Calculated properties

| Crystal | Case | Method | Remark | Calculated energy gap [eV] |
|---|---|---|---|---|
| ordered SnSe<sub>0.5</sub>Te<sub>0.5</sub> | 2D sheet, under an in-plane biaxial strain of +2% | PBEsol | doubtful: the k-points may have missed a band edge, or a crossing of bands | 0.71 |